Computed values

LDA gives Ta$_2$CoAl$_3$ in R$\bar{3}$m, No. 166 (+1% strain applied along the [11$\bar{2}$0] axis) a volume of 14.2 A^3/atom. PBEsol predicts that HfTiVSi$_6$ in Cm, No. 8 has a volume of 14.1 A^3/atom. LDA predicts that Na$_2$ScInI$_6$ in R3, No. 146 has a volume of 35.6 A^3/atom. PBEsol gives Mg$_3$HgS$_2$Se$_2$ in R3m, No. 160 a volume of 25.0 A^3/atom.